Compound & System & Method & Remark & Energy relative to AbA BaC stacking [meV per unit cell] & Interlayer spacing between the facing atomic planes [Å] & Electrostatic potential step (vacuum above minus below) [mV] \\
\hline
antiparallel bilayer of MgCl2 on H-MoTe2 midway between AbA BaC and AbA CbA stacking & site letters run upward, cations lowercase and anions uppercase, layers constrained to equal in-plane lattice constants & r²SCAN+rVV10 & not checked against measurements & 12.77 & 3.577 & 145.1 \\
an antiparallel bilayer of ZrS2 on H-MoTe2 with its upper layer shifted 1/6 of the cell's long diagonal from AbA AcB stacking & sites lettered from the bottom, anions in capitals, strained to a common lattice, AbA BaC is at 1/3 & r²SCAN+rVV10 & not checked against measurements; rough, as the gap is nearly or fully closed & 39.20 & 3.597 & -288.2 \\